Calculated properties

Task: estimate the r2SCAN result for Fe3CoPd2 (P4/mmm).
Answer: B_0 181 GPa

Q: What does PET-OMat-S (machine-learned potential) give for Sn2Si5Ge (Pm)?
A: The B_0 is 65 GPa.

Q: What does PBEsol give for Mg5S4Se (I4/mmm)?
A: The B_0 is 75 GPa.

Q: What does SevenNet-0 (machine-learned potential) give for MgZn3STe3 (Pmm2)?
A: The B_0 is 43 GPa.

Q: What does PET-OMat-S (machine-learned potential) give for cubic VRuSb (F-43m, No. 216) (on the lattice of VFeSb)?
A: The B_0 is 274 GPa.

Task: estimate the PBEsol result for rhombohedral Li3SbS3Te (R3m, No. 160).
Answer: B_0 8 GPa

Q: What does PET-OMat-S (machine-learned potential) give for orthorhombic Ta2NbSi6 (C222, No. 21)?
A: The B_0 is 178 GPa.

Task: estimate the LDA result for cubic MgTiIrRh (F-43m, No. 216).
Answer: B_0 211 GPa

Q: What does PBEsol give for trigonal In2GaNAs2 (P3m1, No. 156)?
A: The B_0 is 73 GPa.

Task: estimate the PET-OMAD-S (machine-learned potential) result for ZrRhAl5 (P4/mmm).
Answer: B_0 110 GPa

Q: What does PET-OMat-S (machine-learned potential) give for HfPdAgSi2 (I-4m2)?
A: The B_0 is 147 GPa.

Q: What does PET-OMat-S (machine-learned potential) give for tetragonal Mo2PtNi (I4/mmm, No. 139)?
A: The B_0 is 244 GPa.

Q: What does optB88-vdW give for NbIrSi (F-43m)?
A: The B_0 is 202 GPa.

Task: estimate the SevenNet-0 (machine-learned potential) result for CaScCu2Ga2 (P-3m1).
Answer: B_0 58 GPa

Task: estimate the PET-OMAD-S (machine-learned potential) result for trigonal Pb4SiGe3 (P3m1, No. 156).
Answer: B_0 41 GPa

Task: estimate the HISS result for Mg2Pd2Ga (Immm).
Answer: B_0 88 GPa

Q: What does MACE-MPA-0 (machine-learned potential) give for trigonal HfTi3Si2 (P-3m1, No. 164)?
A: The B_0 is 155 GPa.

Task: estimate the PBEsol result for cubic PtGe2 (Fm-3m, No. 225).
Answer: B_0 131 GPa

Q: What does HSE03 give for trigonal Pb2SiGe2C (P3m1, No. 156)?
A: The B_0 is 61 GPa.

Q: What does PET-OMat-S (machine-learned potential) give for tetragonal AuSiP2 (P-4m2, No. 115)?
A: The B_0 is 92 GPa.

Q: What does HISS give for LaZnCd (P63/mmc)?
A: The B_0 is 44 GPa.

Q: What does SevenNet-0 (machine-learned potential) give for hexagonal SrAu3Ag2 (P6/mmm, No. 191)?
A: The B_0 is 74 GPa.

Task: estimate the r2SCAN result for IrRh5Co4 (Cmmm) (remark: not the ground state; doubtful).
Answer: B_0 220 GPa

Q: What does HSE06 give for orthorhombic Rb2BeO2 (Ibam, No. 72)?
A: The B_0 is 23 GPa.